Simulation summary

ilmenite-type MnO<sub>3</sub>Sn (-0.75% [1-100] uniaxial strain) was studied in GGA-PBEsol, where its ⟨ε<sub>⊥</sub>⟩ equals 0.291 %.